Simulation summary

## O vacancy with added H and OH near the interface of nitrided SiO2 on the polar faces of 4H-SiC, interface 1, 4H-SiC(0001) (Si face) against nitrided a-SiO2, site 0.9 Å into the SiO2
TASK results
remark: one site in one model; a metastable level in HSE06; a lower structure may be missing; its rebonding leaves an atom further out short of a bond; the defect moves or rebonds away from this site; the same calculation in HSE06 missed its lab check
transition level above valence band of 4H-SiC (+2/+1): 1.71 eV